Computed values

crystal & symmetry & system & method & result \\
\hline
Ge2TeS2 & Cc & neutral Te vacancy, 30-atom cell & DFT-HSE06 & theoretical widest gap near the Fermi level 2.002 eV; theoretical gap between filled and empty levels 2.002 eV \\
SC16 gallium monoarsenide & Pa-3 & C atom occupying an As lattice site (C(As)), 6.25% C substitution & DFT-r2SCAN & theoretical gap between filled and empty levels 0.000 eV \\
ZrPt2S2Se4 & Cm & - & sX-LDA & theoretical band gap 0.85 eV \\
PtTiNb2S8 & P3m1 & neutral O in an interstitial position (O(i)), 36 atoms per supercell & HSE06+D3(BJ) & density of states within about 0.4 eV of the Fermi level 0.288 states/eV per atom \\
La2Ag4ZnAl3 & C222 & Si atom occupying an Al lattice site (Si(Al)) (4-fold site), 1 out of 9 & DFT-PBEsol & substitution energy -0.21 eV \\
indium(II) bromide & Pnna & Ga atom occupying an In lattice site (Ga(In)) (4-fold site), 1 out of 16 & DFT (LDA) & substitution energy -0.20 eV \\
CoNiCuAl3(110) & P4mm & 6.1 Å thin film & DFT-HSE06 & theoretical band gap 0.00 eV \\
AgCuAl(001) & P2_1/m & 8.2 Å thin film & DFT-PBEsol & density of states within about 0.2 eV of the Fermi level 0.286 states/eV per atom \\